DFT results

Calculations on Zr2N2S in P63/mmc (+3% uniaxial strain along [1-100], other dimensions held) with r2SCAN yield a hole conductivity effective mass (directional harmonic mean) of 0.495 m_0, an energy difference ΔE with respect to the unstrained lattice of 10.81 meV atom⁻¹ and a longitudinal stress in uniaxial tension (+) or compression (−) of 7.682 GPa.
With RPBE, we obtain for Ga3AlO6 in Cm (+1% biaxial strain in the (100) plane) a hole conductivity effective mass (directional harmonic mean) of 3.584 m_0.
With r2SCAN+D4, we obtain for MgGaAlSe4 in I-4 (at 4 GPa) a hole conductivity effective mass (directional harmonic mean) of 1.392 m_0.
Calculations on zinc-blende ZnS in F-43m with PBE yield a hole conductivity effective mass (directional harmonic mean) of 0.363 m_0 and a highest Gamma-point phonon wavenumber of the calculated cell of 309.4 cm⁻¹. Experimentally, ZnS (F-43m) has a hole mass of 0.59 m_e (zincblende, 300 K).
Calculations on Au2BiSbS4 in Cc with PBE+D4 yield a hole conductivity effective mass (directional harmonic mean) of 0.643 m_0.
With LDA, we obtain for Zn3SSe2 in P3m1 (-0.5% uniaxial strain along [1-100]) a hole conductivity effective mass (directional harmonic mean) of 0.248 m_0, an energy difference ΔE with respect to the unstrained lattice of 0.146 meV atom⁻¹ and a longitudinal stress in uniaxial tension (+) or compression (−) of -0.451 GPa.
Calculations on SnSi9 in I-4 with revPBE yield a hole conductivity effective mass (directional harmonic mean) of 0.208 m_0.
Calculations on HfSi2N4 in Imma (on the lattice of GeSi2N4) with r2SCAN yield a hole conductivity effective mass (directional harmonic mean) of 0.622 m_0.
Calculations on HfWO5 in Pmn2_1 (+1% biaxial strain in the (100) plane) with PBE yield a hole conductivity effective mass (directional harmonic mean) of 1.582 m_0, an energy difference ΔE with respect to the unstrained lattice of 2.460 meV atom⁻¹ and a direction-averaged in-plane stress σ_ip (positive for tension) of 2.941 GPa.
Calculations on a 2D form of Sn3Se4S2 with PBEsol yield a hole conductivity effective mass (directional harmonic mean) of 0.397 m_0.
With r2SCAN, we obtain for TaNb2AsO10 in Pm (at 4 GPa) a hole conductivity effective mass (directional harmonic mean) of 1.681 m_0.
With PBEsol, we obtain for KNaSe in P4/nmm (on the lattice of NaAgSe) a hole conductivity effective mass (directional harmonic mean) of 1.654 m_0, a Voigt–Reuss–Hill shear modulus of 4.89 GPa, an E_VRH of 14.32 GPa, an elastic stiffness c11 of 79.52 GPa and an elastic stiffness c12 of 60.06 GPa.
Calculations on HfZrTi2O8 in C222 (+1.5% uniaxial strain along [010]) with PBE (remark: doubtful) yield a hole conductivity effective mass (directional harmonic mean) of 3.063 m_0.
With PBE+U, we obtain for Pb3Ti2SnO9 in Pm (+1% biaxial strain in the (001) plane) a hole conductivity effective mass (directional harmonic mean) of 0.607 m_0.
Calculations on AlGa2Sb3 in I-4m2 with r2SCAN yield a hole conductivity effective mass (directional harmonic mean) of 0.116 m_0.
With PBEsol, we obtain for CsLiNb2O6 in P4/mmm (remark: doubtful) a hole conductivity effective mass (directional harmonic mean) of 0.938 m_0.